## Ni$_2$GeO$_4$ (Fd-3m), start: r²SCAN
spin-polarised G0W0@r²SCAN results
G0W0 quasiparticle energy of the lowest unoccupied d level measured from E$_C$ (r2SCAN start): 0.86 eV

## CrRhF$_6$ (R-3), start: r²SCAN
spin-polarised G0W0@r²SCAN results
G0W0 quasiparticle energy of the lowest unoccupied d level measured from E$_C$ (r2SCAN start): 0.00 eV